crystal  symmetry  case  theory  result
VRhAu  No. 107  keeping the NbRhAu lattice  r²SCAN  DOS near E_F (about ±0.2 eV) 0.606 states/eV per atom; avg. Fermi velocity v_F 2.882 10⁵ m/s; spin polarisation in the vicinity of the Fermi level 34.02 %; max. atomic spin moment m_s 1.053 μB
AsTe  Fm-3m  +0.5% uniaxial strain along [001]  OFR2  DOS near E_F (about ±0.2 eV) 0.502 states/eV per atom; avg. Fermi velocity v_F 15.24 10⁵ m/s; energy relative to the unstrained structure 0.222 meV atom⁻¹; applied uniaxial stress (σ > 0 for tension) 0.679 GPa